near-interface V_Ga at Al2O3/Ga-terminated GaAs(001), 3.2 Å into the GaAs from interface 1, the upper cation-terminated (001) face of GaAs against Al2O3, at a site bonded to 4 As / TASK (remark: one site in one model; a metastable level in HSE06; includes a wider rearrangement of the stack; not converged with the cell's size; the same calculation in HSE06 missed its lab check) / trap energy E_T − E_V for the 0/-1 transition, with respect to the GaAs valence band 0.61 eV / trap energy E_T − E_V for the -1/-2 transition, with respect to the GaAs valence band 0.80 eV